Calculated properties

compound, symmetry, case, theory, remark, surface energy per unit area [J/m2]
Na2Sn2Se3, "P2_1/c, no. 14", (101) slab, r2SCAN+rVV10, -, 0.4
NdZn3V4O12, "Im-3, no. 204", (211) slab, r2SCAN, -, 1.2
Ag2HgGeS4, "Pc, no. 7", (010) slab, r2SCAN, -, 0.2
ThCr2Si2-type SmCo2Si2, -, "(105) slab, non-spin-polarized", r2SCAN, -, 1.9
VNiB, "Cmcm, no. 63", "(131) slab, non-spin-polarized", r2SCAN, -, 3.0
Ga2SnO4, "Ama2, no. 40", (010) slab, r2SCAN, -, 0.8
PbUF6, Fm-3m, (100) surface, r2SCAN+rVV10, perhaps lowered by a distortion, 0.2
Ta11MoSi24, "C2, no. 5", (21-1) slab, r2SCAN, -, 2.1
Ag2HgSiS4, "I-42m, no. 121", (001) slab, r2SCAN, -, 0.3
Sr8Sb4OF2, "I4/mmm, no. 139", (001) slab, r2SCAN+rVV10, -, 0.5
CuIn3As2Se2, P-4m2, (001) surface, RPBE, -, 0.0
GeTe, "Pnma, no. 62", (100) slab, r2SCAN+D4, -, 0.2
ordered Cd0.8Zn0.2Te, "R3m, no. 160", (11-23) slab, r2SCAN, -, 0.3
Cu2CdSiSe2S2, "C2, no. 5", (100) slab, r2SCAN+rVV10, may be polar, 1.1
CsK2, "Fd-3m, no. 227", (111) slab, RPBE, -, 0.1
Gd4C2I5, Immm, (015) surface, r2SCAN, -, 0.1
SbTe2, "C2/m, no. 12", (31-2) slab, r2SCAN+rVV10, -, 0.3
Ti5TaC3, "P-3m1, no. 164", (0001) slab, r2SCAN, -, 2.8
HoRh2, Fd-3m, (111) surface, r2SCAN, -, 2.0
InGaTe3, "Cc, no. 9", (010) slab, r2SCAN+rVV10, -, 0.4
CdAlSbS, "R3m, no. 160", (01-15) slab, r2SCAN+rVV10, may be polar, 0.8
TaAu, P4/mmm, (101) surface, r2SCAN, -, 1.9
Sc3ZrN3, "I-43m, no. 217", (310) slab, r2SCAN, -, 1.8
Ti2Cu3, P4/nmm, (001) surface, r2SCAN, -, 2.2